Calculated properties

vdW-DF-cx gives Li2EuGeS4 (I-42m) a m_spin(Eu) of 6.78 μ_B.
BEEF-vdW predicts that K2EuGeSe5 (P21/c) has a m_spin(Eu) of 6.85 μ_B.